DFT results

DFT-LDA run on Mg2PbAsBr3 (P4/mmm) finished: cell volume per atom = 26 A^3/atom
TPSS run on TiMo3S8 (P-6m2) finished: D(E) averaged from about 0.4 eV below to about 0.4 eV above EF = 0.127 states/eV per atom